DFT results

rev-vdW-DF2 predicts that a single PtSe$_2$ sheet placed on a single polar sheet of CuBiP$_2$Se$_6$ (√3×√3 overlayer rotated by 30° on a 1×1 polar layer strained to match it, the polar layer's out-of-plane polarization pointing away from PtSe$_2$, which sits on the face lacking Cu) (remark: not checked against measurements) has an electrostatic potential step (vacuum above minus below) of -0.422 V. optB86b-vdW predicts that the SnS$_2$ monolayer supported on a polar α-In$_2$Se$_3$-like In$_2$Te$_3$ monolayer (30°-twisted 2×2-on-√3×√3 heterostructure, misfit strain in the polar layer, its octahedral side in contact, its dipole directed away from SnS$_2$) (remark: not checked against measurements; rough, as the gap is nearly or fully closed) has an electrostatic potential step (vacuum above minus below) of -0.975 V.